HfNb on amorphous ZrO2
functional: DFT (r2SCAN)
remark: a learned potential made the glass
work function of the parted electrode: 3.700 eV
unrelaxed work of separation: 3.928 J/m²

largely disordered BeSr on amorphous Al2O3 with 7 O/nm² between them
functional: DFT (r2SCAN)
remark: a learned potential made the glass
work function of the parted electrode: 2.868 eV